Computed values

Task: estimate the AM05 result for hexagonal yttrium disilicide (+1.6% uniaxial strain along [0001]).
Answer: computed energy gap 0.0 eV
Experiment gives unstrained YSi2 (phase not stated) a band gap of 0 eV (metallic, no gap).

Task: estimate the DFT (r2SCAN) result for Cs2AsOF5 (space group #107).
Answer: effective mass of electrons 0.80 m_e

Q: What does DFT-PBEsol give for Sn2Cd3SSe4 (space group R3m) (on the lattice of Sn2Ge3SSe4)?
A: The mean nearest-neighbour distance is 2.814 Å and the mean bond length between the Cd site and its 6 nearest neighbours is 2.801 Å.

Task: estimate the SevenNet-l3i5 (machine-learned potential) result for Ti2SiGe (space group Cmmm) (remark: doubtful: it relaxed to a cell whose proportions differ from the given one's by over 8%).
Answer: bulk modulus B 93 GPa

Task: estimate the MACE-MPA-0 (machine-learned potential) result for In2BiSbO8 (space group #71).
Answer: bulk modulus B 143 GPa

Q: What does DFT-PBEsol give for Pt3Ag2Cu (space group #164) (-1% uniaxial strain along [11-20])?
A: The atomic volume is 15 Å³ per atom.

Task: estimate the DFT (LDA) result for L12 trinickel aluminide.
Answer: DOS near EF (about ±0.2 eV) 1.075 states/eV per atom and average Fermi velocity 2.214 10⁵ m/s

Task: estimate the DFT-PBEsol result for Na2ZnSnSeS3 (space group #8) (remark: without LO-TO splitting).
Answer: highest Γ-point phonon frequency 330 1/cm

Q: What does hybrid DFT (HSE06) give for diarsenic pentaselenide (As2Se5) (space group #43)?
A: The computed energy gap is 2.7 eV.

Q: What does hybrid DFT (HSE06) give for ordered Hg0.25Zn0.75Se0.5Te0.5 (space group #156) (+3% uniaxial strain along [11-20])?
A: The computed Eg^dir is 0.493 eV.

Q: What does DFT (r2SCAN) give for Ge4S2Se5Te (space group P3m1)?
A: The DOS near EF (about ±0.4 eV) is 0.260 states/eV per atom.

Task: estimate the hybrid DFT (HSE06) result for InAl2SbAs2 (space group Cm).
Answer: computed Eg^dir 1.519 eV

Task: estimate the DFT-PBEsol result for Fe2Co (space group P-3m1) (-3% biaxial strain in the (0001) plane).
Answer: atomic volume 11 Å³ per atom

Q: What does DFT-PBEsol give for CsLaS2 (space group R3m)?
A: The lowest zone-centre optic mode frequency (negative when imaginary) is 52.79 1/cm, the average κL at room temperature is 2.581 W/m-K, the κph(300 K) perpendicular to the c axis is 3.170 W/m-K, the κph ∥ c at room temperature is 1.401 W/m-K and the mean phonon thermal conductivity κph at room temperature, excluding phonon-isotope scattering is 2.583 W/m-K.

Q: What does DFT-PBEsol give for YZn2 (space group P-62m)?
A: The resistivity ρ at 300 K is 58 μΩ cm.

Task: estimate the PET-OMat-S (machine-learned potential) result for InAl2P2N (space group #119).
Answer: atomic volume 18 Å³ per atom

Q: What does SevenNet-0 (machine-learned potential) give for Ca4HgO5 (space group #87)?
A: The formation energy is -2.4 eV atom⁻¹.

Q: What does DFT (r2SCAN) give for CaLiAl (space group #189)?
A: The formation energy is -0.1 eV atom⁻¹.

Task: estimate the DFT (r2SCAN) result for Hf5Hg (space group #123).
Answer: lowest zone-centre optic mode frequency (negative when imaginary) 54.83 1/cm

Q: What does DFT-PBEsol give for BaYNi2Si2 (space group #99)?
A: The resistivity ρ at 300 K is 49 μΩ cm.

Q: What does r2SCAN+D3(BJ) give for SbS2 (space group #12) (+1% biaxial strain in the (001) plane)?
A: The atomic volume is 24 Å³ per atom.

Q: What does vdW-DF-cx give for Mg5ZrPd3Zn3 (space group #44) (remark: doubtful: it includes the strain energy of another functional's geometry)?
A: The formation energy is -0.4 eV atom⁻¹.

Task: estimate the DFT-PBEsol result for K4SeSO6 (space group P3m1) (-2% biaxial strain in the (0001) plane).
Answer: atomic volume 18 Å³ per atom

Q: What does DFT (LDA) give for HfTaC2 (space group P4/mmm)?
A: The DOS near EF (about ±0.2 eV) is 0.263 states/eV per atom and the average Fermi velocity is 8.023 10⁵ m/s.

Q: What does AM05 give for CuInBi (space group P63mc)?
A: The atomic volume is 23 Å³ per atom.

Task: estimate the DFT-PBEsol result for HfPdAl2 (space group #123).
Answer: formation energy -0.6 eV atom⁻¹

Task: estimate the CHGNet 0.3.0 (machine-learned potential) result for CaCoCu2O4 (space group #123).
Answer: atomic volume 12 Å³ per atom

Q: What does sX-LDA give for KBeP (space group #194)?
A: The computed energy gap is 1.4 eV.

Task: estimate the SevenNet-0 (machine-learned potential) result for CoPt5 (space group #189).
Answer: bulk modulus B 231 GPa

Task: estimate the DFT-PBEsol result for Y2GeSi2 (space group Immm).
Answer: DOS near EF (about ±0.2 eV) 0.288 states/eV per atom, arithmetic mean of the Voigt and Reuss shear moduli 56.98 GPa, Hill Young's modulus EH 140.1 GPa, polarization-averaged intraband plasma energy 3.854 eV, direction-averaged ρλ 22.96 10⁻¹⁶ Ω m² and Hill-averaged Poisson ratio 0.229

Q: What does DFT-PBEsol give for CuPd2In3 (space group P-3m1)?
A: The DOS near EF (about ±0.2 eV) is 0.253 states/eV per atom.

Q: What does hybrid DFT (HSE06) give for SrPt2Al9 (space group P6/mmm)?
A: The DOS near EF (about ±0.4 eV) is 0.287 states/eV per atom.